Simulation summary

Task: estimate the GGA-PBEsol result for O$_5$PbTi$_2$ (Pmmn, #59) (at 6 GPa).
Answer: lowest optical phonon at the zone centre (negative if imaginary) 31.77 cm⁻¹, mean electronic relative permittivity 6.730 and long-wavelength refractive index (mean over directions) 2.594